Compound  Space group  Case  Theory  Remark  Substitution energy E_sub [eV]
2H beta-GaSe  -  Zn at the Ga position, 1 out of 16  PBE+D3(BJ)  doubtful  0.76
B1 YSb  -  Hf at the Y position, 1 out of 16  DFT-PBEsol  -  1.54
KBi₂  Fd3̄m, no. 227  Ge at the Bi position, 1 out of 16  DFT-PBE  doubtful: the k-mesh, or the interpolation on it, may be too coarse  0.78
MoN  P6₃/mmc, no. 194  Mn at the Mo position (site 2 of 2), 1 out of 16  SevenNet-0 (machine-learned potential)  -  0.17
Si₃Ge₃N₈  Cc, no. 9  Se at the N position (site 4 of 8), 1 out of 16  DFT-PBEsol  -  5.73
AlN  F4̄3m, no. 216  In at the Al position, 1 out of 27  PET-OMat-S (machine-learned potential)  -  3.60
MoNiP  P6̄2m, no. 189  Co at the Ni position, 1 out of 9  DFT-r2SCAN  doubtful: it includes the strain energy of another functional's geometry  -0.02
Cd₃S₂Se  P3̄m1, no. 164  As at the S position, 1 out of 8  r2SCAN+D3(BJ)  -  2.32
SiGe11  P3m1  In substituting for Si, 1 in 4  DFT-PBE  doubtful  0.56
CaCuP  P6₃/mmc, no. 194  Pb at the Cu position, 1 out of 8  DFT-r2SCAN  -  2.83
ZrC  P63/mmc  B substituting for C, 1 in 16  SevenNet-l3i5 (machine-learned potential)  -  1.53
W2SSe3  P3m1  Mo substituting for W (next to 3 S and 3 Se), 1 in 8  DFT (LDA)  doubtful: it includes the strain energy of another functional's geometry  -0.29
Li2GeO3  Cmc21  Al substituting for Ge, 1 in 6  DFT-PBE  -  -0.84
PtNiCu₆  P4/mmm, no. 123  Au at the Pt position, 1 out of 4  DFT-PBEsol  -  0.20
W₂S₃Te  Pmn2₁, no. 31  P at the Te position, 1 out of 4  optB88-vdW  doubtful: it includes the strain energy of another functional's geometry  0.23
Cu2O  Pn-3m  F substituting for O, 1 in 8  DFT-PBEsol  -  1.41
orthorhombic RuTe₂  -  Ta at the Ru position, 1 out of 8  PET-OMat-S (machine-learned potential)  -  1.44
rock-salt TiN  Fm-3m  P substituting for N, 1 in 16  DFT-PBEsol  -  4.30
SnGe2O6  C2/c  V substituting for Sn, 1 in 4  DFT-r2SCAN  -  -2.08
Si₄C₃Ge  Amm2, no. 38  P at the Ge position, 1 out of 4  PET-OMAD-S (machine-learned potential)  -  -1.54
BiSb₃Se₃Te₃  Cm, no. 8  As at the Se position (next to 3 Sb), 1 out of 9  SevenNet-l3i5 (machine-learned potential)  doubtful: it includes the strain energy of another functional's geometry  0.70
CuPt-ordered InGaSb2  R3m  Hg substituting for In, 1 in 7  PET-MAD-S 1.6 (machine-learned potential)  -  0.79
BeSe  P63mc  As substituting for Se, under -3% of biaxial strain in the (0001) plane, 1 in 18  DFT-PBEsol  -  2.37
InGaO₃  Cm, no. 8  F at the O position (next to 2 Ga), 1 out of 18  SevenNet-0 (machine-learned potential)  -  -0.35
Nb4C3  R-3m  N substituting for C (site 2 of 2), 1 in 12  RPBE  doubtful: it includes the strain energy of another functional's geometry  -1.05
HfSn₂SiO₈  Cmm2, no. 35  Al at the Sn position (site 1 of 2), 1 out of 8  DFT-PBE  doubtful: it includes the strain energy of another functional's geometry  -2.31
Ga2AlAs3  Imm2  Te substituting for As (next to 1 Al and 3 Ga), under +0.75% of biaxial strain in the (001) plane, 1 in 15  DFT-PBE  doubtful: it includes the strain energy of another functional's geometry  1.04
GeBi₂Te₄  R3̄m, no. 166  Sb at the Te position (3-fold site), 1 out of 16  DFT (LDA)  doubtful: it includes the strain energy of another functional's geometry  0.61
V₂AlC MAX phase  P6₃/mmc, no. 194  Hg at the Al position, 1 out of 8  SCAN  doubtful: it includes the strain energy of another functional's geometry  1.04
Ga2PAs  P3m1  Sn substituting for P, 1 in 9  PET-OMat-S (machine-learned potential)  -  1.62
Hf₂PtNiGe₂  P4̄m2, no. 115  Ag at the Ni position, 1 out of 4  SevenNet-0 (machine-learned potential)  -  2.10
TaSiC2  P3m1  In substituting for Ta, 1 in 9  DFT-PBEsol  -  1.36